According to r2SCAN meta-GGA, the (110) facet of Ag2CuAl in P4mm, tetragonal (8.5 Å film) (remark: doubtful) has a mean density of states in a window of roughly ±0.2 eV centred on E_F of 0.348 states/eV per atom.
According to r²SCAN+rVV10, La6Al7 in R-3m, rhombohedral has a formation energy of -0.43 eV atom⁻¹.
According to MS-B86bl, the (10-11) facet of Au3Ag3Ga in P63/m, hexagonal (7.6 Å film) has a mean density of states in a window of roughly ±0.2 eV centred on E_F of 0.406 states/eV per atom.
According to MACE-MPA-0 (machine-learned potential), V2Fe5Pt in C222, orthorhombic (remark: doubtful: the cell and its end members may not have kept one structure) has a ΔH_mix relative to VPt3 (I4/mmm) and VFe3 (I4/mmm) of -5.559 meV/atom.
According to r²SCAN-L, a neutral magnesium self-interstitial (Mg_i) in Mg7Sc in Fm-3m, cubic (64-atom cell) has a mean density of states in a window of roughly ±0.4 eV centred on E_F of 0.692 states/eV per atom.
According to r2SCAN meta-GGA, Mg3HgSe4 in P-43m, cubic has a cell length a of 6.003 Å.
At the r2SCAN meta-GGA level, LaY4Al2 in R-3m, rhombohedral shows a formation energy of -0.25 eV atom⁻¹.
According to HSE06 hybrid DFT, phosphorus at the carbon position (P_C) (next to 6 W) in Hf2W2C3Si in P63/mmc, hexagonal (16.7% P) has a mean density of states in a window of roughly ±0.4 eV centred on E_F of 0.304 states/eV per atom.
At the mBJ level, MgAg2GeSe4 in C2, monoclinic shows an orientationally averaged effective hole mass (harmonic average) of 0.700 m_0 and a median photon energy of the optical transitions of 5.657 eV.
At the r²SCAN+rVV10 level, lutetium at the strontium position (Lu_Sr) (site 3 of 3) in strontium metasilicate in P-1, triclinic (1 in 6) shows a substitution energy of 1.69 eV.
At the r²SCAN+SOC level, a neutral vacant nitrogen site (Va_N) (next to 2 Ca, 3 Hf and 1 Sc) in CaScHf2N4 in Imma, orthorhombic (32-atom cell, from the pure elements) (remark: doubtful: it includes the strain energy of another functional's geometry) shows a ΔE_f of 4.44 eV.
According to HSE06 hybrid DFT, neutral scandium on the zirconium site (Sc_Zr) in Sc3Zr3FeBi2 in P-62m, hexagonal (27-atom cell) (remark: doubtful: the cells may differ in a second way, such as a distortion that only some of them made, so their differences needn't come from the stated change) has a mean density of states in a window of roughly ±0.4 eV centred on E_F of 0.637 states/eV per atom.
At the DFT (PBEsol) level, a neutral vacant gold site (Va_Au) in ScPtAu in I4mm, tetragonal (27-atom cell) shows a mean density of states in a window of roughly ±0.4 eV centred on E_F of 0.495 states/eV per atom.
According to DFT (PBEsol), neutral aluminum on the scandium site (Al_Sc) in ScAuAl in P-62c, hexagonal (36-atom cell) has an average outward relaxation of the first-neighbor shell around the defect of -0.043 Å and a greatest distance moved by any host atom of 0.119 Å.
According to DFT (PBEsol), the (100) facet of Nb2Se in C2/m, monoclinic (20.8 Å film) has a theoretical energy band gap of 0.00 eV.
According to TM, the (110) facet of LaInPo2 in Amm2, orthorhombic (9.7 Å film) has a theoretical energy band gap of 0.34 eV.